Hg2SiSe4 [I-42m]; r2SCAN+rVV10; elastic shear modulus: 13 GPa; Young modulus: 36 GPa
NdCrB4 [Cmmm]; HSE (remark: 4f levels left out); theoretical band-gap energy: 0.0 eV